Simulation summary

With r2SCAN meta-GGA, we obtain for the (001) facet of Zr<sub>4</sub>CuGe (I422, No. 97) a surface energy per unit area of 1.83 J m⁻². With r2SCAN meta-GGA, we obtain for the (001) surface of Ba3FeNb2O9 (P-3m1) a surface energy per unit area of 0.89 J m⁻². With r2SCAN meta-GGA, we obtain for Sr2Mg12Pt7 (P-6) an elastic shear modulus of 28 GPa and a Young's modulus (Y) of 75 GPa. Calculations on Gd<sub>2</sub>OsAg (Fm-3m, No. 225) with r2SCAN meta-GGA yield a maximum local magnetic moment of 7.15 Bohr magnetons, a magnetization of 1.93 T, an absolute value of the spin polarization at E<sub>F</sub> of 20 % and an energy change from FM to the most stable non-FM ordering of 21 meV per magnetic atom.